Calculated properties

| Crystal | Space group | System | Method | Remark | Result |
|---|---|---|---|---|---|
| SiO2(101) (α-cristobalite, single SiOH: 4.9 nm⁻²) | - | surface O atom (bonded to H and Si, and to Hf of the adsorbate; level with the adsorbate-free surface's top heavy atom) beside the adsorbed product of the step O-HfBr3* + NH3 → O-HfBr2(NH2)* + HBr (earlier: HfBr4 binds at O-H and loses Br as HBr), coverage 0.61 × 10¹⁴ cm⁻² | r2SCAN+rVV10 | the product may have lower forms | bond length O-H 0.97 Å; bond length O-Si 1.67 Å; bond length O-Hf (to the adsorbate) 2.37 Å |
| bulk MgF2 crystal | P42/mnm | etch reaction MgF2(s) + PMe3(g) → MgF2(PMe3)(g) | r2SCAN+rVV10 | - | overall reaction energy per atom removed 3.25 eV |
| clean W(110) | - | tricarbonyl(trimethylenemethane)ruthenium adsorbed on a full inhibitor layer of ethanol (bound by EtOH → C2H5O* + ½ H2; 6.7 per nm²), simulation cell cross-section 1.48 nm² | r2SCAN+rVV10 | - | shortest distance from the molecule's O to an inhibitor's H 2.70 Å; height of the precursor's Ru above the undisturbed layer's top heavy atom 3.2 Å; net Bader charge of the adsorbed molecule -0.02 e |
| Si(100)-(2×1), with one H on each dimer atom | - | reaction Si-H* + Ru(C6H6)(chd) → Si-Ru(chd)(C6H6·H)* (Ru(C6H6)(chd) = (benzene)(1,3-cyclohexadiene)ruthenium), 1.18 nm² cell, gas at 10 Pa | transition-state theory on r2SCAN+rVV10 | this method missed its lab check on sticking probabilities; a higher saddle may lie on the way; a lower path may exist; an unconfirmed saddle | Arrhenius activation energy of the reaction from the adsorbed state (250 °C) 0.87 eV; log10 of the prefactor of the reaction from the adsorbed state in s⁻¹ (250 °C) 12.7; log10 of the rate constant of the reaction from the adsorbed state in s⁻¹ (250 °C) 4.4; log10 of the reverse rate constant in s⁻¹ (250 °C) 6.7; log10 of the forward rate per site in s⁻¹, ignoring the reverse reaction (250 °C) -4.2 |
| Si2Cl6 adsorbed on Si-terminated TiSi(210) (axes b < c < a) | - | - | rev-vdW-DF2 | - | zero-point energy change on adsorption 0.01 eV; net Bader charge on the adsorbate -0.26 e; work function change on adsorption (one adsorbate per 0.97 nm²) -0.33 eV; highest harmonic wavenumber of the adsorbate 567 cm-1 |
| TiBr4 + SiH3 → TiBr3 + SiH3Br (abstraction, gas phase) | - | - | PW6B95-D3(BJ)//ωB97X-D3(BJ) | the same calculation in ωB97M-V missed its lab check on transition metals' reaction enthalpies | reaction enthalpy at 298 K -88.8 kJ/mol |
| gas-phase fragmentation [Mn(OAc)]⁺ → Mn⁺ + OAc | - | - | ωB97M-V//ωB97X-D3(BJ) | not checked against measurements | dissociation energy at 0 K 4.19 eV |
| nitrogen substituting for oxygen in amorphous indium gallium oxide with In:Ga = 1:2 | - | O site with d(O–Ga) = 1.78 Å and d(O–In) = 2.05, 2.12 Å in the defect-free cell | HSE | a learned potential made the glass; not checked against measurements, and a related check on crystals missed; a single hole may be bound too weakly; one site in one model; includes a lasting rearrangement of the glass | transition level below conduction band (+1/0) 2.05 eV; transition level above valence band (+1/0) 0.75 eV |